Computed values

We ran DFT-r2SCAN on migration of the Mn_Ni–V_Ni pair in MnP-type nickel monosilicide (Pnma) (path: the lowest for long-range travel) (remark: not checked against measurements) and found that its barrier height for migration is 2.50 eV.

We ran scalar-relativistic CCSD(T) on a neutral Li atom interacting with a neutral W atom in vacuum (zero of energy at infinitely separated atoms, lowest electronic state obtained) (remark: not checked against measurements; lacks spin-orbit coupling, which matters here) and found that its two-body interaction energy at 0.7 Å separation is 122.0 eV, its two-body interaction energy at 0.8 Å separation is 75.17 eV, its two-body interaction energy at 0.9 Å separation is 46.85 eV, its two-body interaction energy at 1 Å separation is 29.38 eV, its two-body interaction energy at 1.1 Å separation is 18.64 eV and its two-body interaction energy at 1.2 Å separation is 12.10 eV.

When gaseous SiHMeCl2⁺ (doublet, cation of: dichloro(methyl)silane) is calculated with ωB97X-D3(BJ), the zero point energy (ZPE) is 1.272 eV, the lowest normal-mode frequency (harmonic) is 137 cm⁻¹ and the highest harmonic frequency is 3241 cm⁻¹.

We ran r2SCAN+rVV10 on one nickel atom adsorbed on a graphene sheet (remark: this method missed its lab check on metal adatoms) and found that its E_ads (vs. isolated atom, negative = bound) is -1.187 eV.

When initially clean Ni(100) after adsorption of 12.5 S atoms per nm² (cell area 0.96 nm²) is calculated with r2SCAN+rVV10 (remark: a rebuilt layer, which a real surface needn't reach; this coverage is unstable against its neighbours, or a lower structure was missed), the q_S from Bader charge analysis, averaged over added S with 4 Ni in the first coordination shell is -0.49 e and the mean S-Ni bond length for added S bonded to 4 Ni is 2.200 Å.

We ran DFT-r2SCAN on Ti hopping between interstitial positions in zinc-blende gallium(III) arsenide (path: the lowest for long-range travel, charge +2) and found that its barrier height for migration is 1.32 eV.

We ran PBEsol ΔSCF on r2SCAN+rVV10 geometries on an N atom (in C10H23MoN3; bonded to 2 C and Mo) of the adsorbed product of the step O-Mo(NtBu)2(NMe2)* + O → O-Mo(NtBu)2(NMeCH2)* + OH (earlier: Mo(NtBu)2(NMe2)2 binds at O-H and loses NMe2 as HNMe2) on hydroxylated α-cristobalite SiO2(101) (single silanols, 4.9 OH/nm²) (θ = 0.61 nm⁻²) (remark: its lab check passed, but had no case like this; the product may have lower forms) and found that its N 1s XPS binding energy referred to the vacuum level of the surface before adsorption and calibrated to a single measured peak is 405.21 eV.

We ran r2SCAN-D4//ωB97X-D3(BJ) on the gas-phase adduct of Co(CO)2(NO) with CH3CH2I preceding oxidative addition to form Co(C2H5)I(CO)2(NO) (singlet state) (remark: not checked against measurements; spin-contaminated) and found that its H_rel (298 K, separated reactants as zero) is -82.4 kJ/mol.

We ran DFT-r2SCAN on an O atom (bonded to 2 Ga and 1 Zn; 3.17 Å from the defect) at interstitial H (charge +1; as a hydroxyl; nearest metals Zn at 2.4 Å, Ga at 2.4 Å, In at 2.7 Å, Zn at 3.1 Å and In at 3.1 Å) in amorphous indium gallium zinc oxide with an atomic ratio of In:Ga:Zn = 1:3:2 (remark: not checked against measurements; a learned potential made the glass; without the cell's charged background, about 0.2 eV higher per unit of positive charge; with the core hole its sign may differ) and found that its O 1s BE shift (initial state only) vs. mean O BE of the defect-free film is 0.63 eV and its initial-state ΔBE(O 1s) vs. the same atom without the defect is 0.00 eV.

We ran HSE06 (partly with r2SCAN force constants) + T-matrix and Boltzmann transport on Zn at the Sn position (Zn_Sn) in rutile stannic oxide (P4_2/mnm) (direction-averaged, q = -2, n_def = 1e20 cm⁻³, carrier-phonon scattering not included) (remark: the same calculation in r2SCAN missed its lab check on dopants that give free carriers; the defect's scattering is probably a little low; the change in the bonds probably reaches beyond the atoms calculated) and found that its phonon thermal conductivity at 300 K with defect-induced force-constant changes but no mass difference is 34.7 W/(m K).

We ran rev-vdW-DF2 on an ordered monolayer of the phosphonic acid C4H11O3P (R-PO(OH)2 → RPO3H* + ½ H2, R = butyl) on pristine Ru(0001) (packing density 3.97 molecules/nm², 1 per supercell) (remark: this kind of calculation missed its lab check; such tilts were far too large) and found that its θ_tilt of the chains (vs surface normal) is 51 °.

We ran r2SCAN+rVV10 on ZrO2:Ni (Pca2₁, 3.12% cation-site substitution, 1.56% of O sites vacant for charge balance) (zero stress, single Zr31NiO63 SQS, single domain, axis 1 ∥ long axis, axis 3 ∥ P (fluorite reference)) (remark: not checked against measurements) and found that its d33 is -2.3 pm/V, its d31 is -2.2 pm/V, its d32 is -3.1 pm/V, its d15 is -2.8 pm/V, its d24 is 8.5 pm/V and its d33,f with in-plane substrate clamping, along c is -3.98 pm/V.

We ran ωB97M-V/C-PCM//B3LYP-D4 on the bond-cleaving attack of F⁻ in water on the Hf–N bond of Hf(OH)3-NH2 (a model cluster for an oxidized Hf nitride surface) (extra explicit waters: 3, etchant: 1 M, path: new group binds to the metal first) (remark: this method missed its lab check; the metal has fewer neighbors than in many solids, so may react far more easily than its film; the metal may hold too few waters; ωB97M-V's barriers on metals are below measured ones) and found that its activation free energy at 25 °C (largest rise from the reactants or any earlier minimum) is 53.2 kJ/mol and its log10 of the Eyring rate constant per bond (s⁻¹) at 25 °C and 1 M etchant is 3.5.

We ran HSE06 on r2SCAN geometries on an In atom (bonded to 5 O at 2.05 to 2.30 Å) in InGaZnO4 in the amorphous phase (melt-quench model no. 4, without defects) (remark: such values missed their lab check, which had only other elements; a learned potential made the glass; the sign means little, as η is near 1) and found that its C_Q(¹¹⁵In) is 253 MHz.

We ran HSE06 on r2SCAN geometries on an In atom (neighbours O at 2.04, 2.10, 2.10 and 2.32 Å; nearest metal In at 3.16 Å; 1.62 Å from the defect) at an O vacancy holding one H (charge 0; as H on metal; the missing O was bonded to 3 In; nearest metals In at 1.6 Å, In at 2.1 Å, In at 2.4 Å, In at 3.1 Å and In at 3.8 Å) in amorphous In2O3 (remark: not checked against measurements; a learned potential made the glass; this method's Ga and In couplings were 30 to 70% too small in two measured radicals; the isotropic part lacks core polarization; this form is never the stable one in HSE06) and found that its ¹¹⁵In isotropic hyperfine coupling constant is 1355 MHz, its principal value of A(¹¹⁵In) with the smallest magnitude is 1301 MHz, its ¹¹⁵In hyperfine coupling tensor principal component (intermediate in magnitude) is 1306 MHz and its principal value of A(¹¹⁵In) with the largest magnitude is 1458 MHz.

We ran DFT-HSE06 on substitutional Au (Au_Si) in diamond cubic silicon (Fd-3m) (charge 0, spin 1/2, about C1 symmetry, nucleus: Si with 3 Si at 2.30 to 2.39 Å and 1 Au at 2.41 Å, 3.82 Å from the atom with the most spin) (remark: not the lowest state that a search found; the ground state is unsure; rough, as it's sensitive to the k-mesh; the isotropic part lacks core polarization) and found that its ²⁹Si HFC Axx (principal value of smallest magnitude) is 39.4 MHz, its ²⁹Si principal hyperfine coupling constant (intermediate in magnitude) is 41.2 MHz and its ²⁹Si A-tensor eigenvalue of greatest magnitude is 68.9 MHz.

We ran r2SCAN on r2SCAN+rVV10 geometries on a free-standing (001) slab of tetragonal (P42/nmc) ZrO2 with 6 cation layers (planes indexed using lattice constants 3.6, 3.6, 5.2 Å, after adsorption of 1 H2O on each face of the 26 Å² cell) (remark: the same calculation in r2SCAN+rVV10 missed its lab check; the film left that phase as it relaxed, and what it became depends on the search) and found that its E_ads per H2O on the clean slab (negative if exothermic) is -1.812 eV.

When V_O defect in the interface region of a-HfO2 on a-InGa3Zn2O8 (5.5 Å into the amorphous HfO2 from interface 2, total charge +2, reaction: H in the O vacancy + H on a nearby anion → the vacancy + H2) is calculated with DFT-r2SCAN (remark: one path at one site in one model; only H's modes are counted; not checked against measurements), the ΔZPE of the forward barrier for H is -0.090 eV, the zero-point energy contribution to the forward reaction barrier for deuterium is -0.064 eV, the ZPE correction to the reverse activation energy (H) is -0.038 eV, the zero-point energy correction to the reverse barrier for deuterium is -0.027 eV, the reaction ZPE change, products minus reactants, with ¹H is -0.052 eV and the ZPE correction to the reaction energy (D) is -0.037 eV.

When the reaction PH2* → PH* + H* (decomposition of an adsorbed fragment; the group's H moves to a surface Si atom that is two bonds from its site) at two neighbouring top atoms (Si-PH2 and bare Si) on otherwise H-covered 4H-SiC(0001) (surface supercell of 0.98 nm²) is calculated with r2SCAN+rVV10, the net charge of the reacting Si atom from Bader analysis of the transition state is 2.40 e, the net charge of the reacting P atom from Bader analysis of the transition state is -0.01 e and the net charge of the reacting H atom from Bader analysis of the transition state is -0.29 e.

We ran scalar-relativistic MP2 on a neutral K atom interacting with a neutral Nb atom in vacuum (zero of energy at infinitely separated atoms, lowest electronic state obtained) (remark: not checked against measurements) and found that its two-body interaction energy at 0.8 Å separation is 317.4 eV, its two-body interaction energy at 0.9 Å separation is 198.7 eV, its two-body interaction energy at 1 Å separation is 128.3 eV, its two-body interaction energy at 1.1 Å separation is 85.59 eV, its two-body interaction energy at 1.2 Å separation is 57.17 eV and its two-body interaction energy at 1.3 Å separation is 38.52 eV.

When a surface O atom (bonded to H and Zn, and to C of the adsorbate; donating an H bond to O; 0.6 Å above the adsorbate-free surface's top heavy atom) beside intact adsorbed acetic acid on (0001) face of wurtzite-structure ZnO after hydroxylation, carrying 5.6 OH bridges per nm² (θ = 0.92 nm⁻²) is calculated with HSE06 ΔSCF on r2SCAN+rVV10 geometries (remark: the slab has an unscreened polarization field; the slab's own field lowers the top's lines by roughly 0.2 eV against the substrate's; at best metastable, as a reacted form is lower; a bond of the surface opens), the O 1s XPS binding energy referred to the vacuum level of the surface before adsorption and calibrated to a single measured peak is 535.03 eV and the EB(O 1s) − EB(substrate O 1s) is 1.91 eV.

We ran PBE0-D3(BJ)//ωB97X-D3(BJ) on the VCl3 + HCl abstraction channel of the gas-phase H + VCl4 reaction (remark: the same calculation in ωB97M-V missed its lab check on activation energies) and found that its activation enthalpy ΔH‡ at 298 K for the triplet pathway from isolated reactants is 0.6 kJ/mol.

When the gas-phase reaction TiF4(C2H4) → TiF4 + C2H4 is calculated with PBE0-D3(BJ) (remark: not checked against measurements; a ligand is only loosely held), the enthalpy of bond dissociation at 298 K is 13.1 kJ/mol and the reaction entropy at 298 K and 1 bar is 109 J/(mol K).

We ran ωB97M-V//ωB97X-D3(BJ) on dissociative electron capture by gaseous SbHBr2 to give SbHBr + Br⁻ (remark: not checked against measurements) and found that its thermodynamic threshold energy at 0 K is -0.61 eV.